First-principles data

Calculations on Sn3S4Se2 (space group R3) with MS-PBEl (remark: doubtful: it includes the strain energy of another functional's geometry) yield a ΔHf of -0.33 eV per atom. With r2SCAN, we obtain for Sr2OTe (space group Cmcm) a ΔHf of -2.44 eV per atom. Calculations on D022 Ni3Mo with HSE06 (remark: doubtful: it includes the strain energy of another functional's geometry) yield a ΔHf of 0.11 eV per atom. With WC, we obtain for Al4CdSbAs2PSe (space group Pm) (remark: doubtful: it includes the strain energy of another functional's geometry) a ΔHf of -0.42 eV per atom. Calculations on Cd4S3Se (space group C2/m) with HSE06 (remark: doubtful: it includes the strain energy of another functional's geometry) yield a ΔHf of -0.64 eV per atom. Calculations on MnBaN3 (space group Cmcm) with r2SCAN yield a ΔHf of -0.62 eV per atom. With HSE06, we obtain for ZnSrOTe (space group Cmc21) a ΔHf of -1.71 eV per atom. With HSE06, we obtain for In3Sc2N5 (space group R3m) a ΔHf of -0.65 eV per atom.